Calculated properties

r²SCAN predicts that InAs in F-43m (in hydrostatic tension) has a σ_hyd (tensile, mean linear strain 12%) of 8.60 GPa, a σ_hyd (tensile, mean linear strain 14%) of 8.71 GPa, a σ_hyd (tensile, mean linear strain 16%) of 8.65 GPa and a σ_hyd (tensile, mean linear strain 18%) of 8.47 GPa.
GGA-PBEsol gives the Nb-Al compound NbAl3 in #139 (D0₂₂, equal triaxial tension) a σ_hyd (tensile, mean linear strain 12%) of 22.1 GPa, a σ_hyd (tensile, mean linear strain 14%) of 22.7 GPa, a σ_hyd (tensile, mean linear strain 16%) of 22.8 GPa, a σ_hyd (tensile, mean linear strain 18%) of 22.6 GPa and a σ_hyd (tensile, mean linear strain 20%) of 22.0 GPa.